Al2AsBi (I-42d); MS0 (remark: doubtful: it includes the strain energy of another functional's geometry); formation enthalpy: -0.28 eV atom⁻¹
RbLaSe2 (R-3m); N12 (remark: doubtful: it includes the strain energy of another functional's geometry); formation enthalpy: -1.69 eV atom⁻¹
HoSb (Fm-3m); PBEsol; formation enthalpy: -0.90 eV atom⁻¹
TiSe2 (P6_3/mmc), freestanding sheet, 1 layer thick; PET-OMat-S (machine-learned potential) (remark: doubtful: it includes the strain energy of another functional's geometry); formation enthalpy: -1.11 eV atom⁻¹
La2Sc2O4SeS (Amm2); r²SCAN; formation enthalpy: -3.31 eV atom⁻¹
Mg2SnGe2O8 (C2/m); r²SCAN; formation enthalpy: -2.19 eV atom⁻¹
RuAl2 (I4/mmm); MACE-MPA-0 (machine-learned potential); formation enthalpy: -0.69 eV atom⁻¹
Cs2BaSn2S4 (C2/m); PET-OMAD-S (machine-learned potential); formation enthalpy: -1.12 eV atom⁻¹